Calculated properties

[PW6B95-D3(BJ)//ωB97X-D3(BJ)] reactant complex (RC) for the ligand-exchange reaction MoH(O)₂Br + BH₃ → MoH₂(O)₂ + BH₂Br in the gas phase, spin multiplicity 1 (remark: not checked against measurements): H − H(separated reactants) at 298 K = -150.9 kJ/mol